DFT results

Calculations on a neutral He interstitial defect in Lu2Si2O7 [P21/c] (44-atom cell, from the pure elements) with r2SCAN+D3(BJ)-ATM (remark: doubtful: it includes the strain energy of another functional's geometry) yield an energy of formation of 0.73 eV.